Calculated properties

Al1 Ga2 N4 Sc1 (No. 111), +1% equibiaxial strain in (001), other strain components zero by PET-OMAD-S (machine-learned potential) -> energy relative to the unstrained cell 2.769 meV/atom, mean in-plane stress, positive in tension 3.648 GPa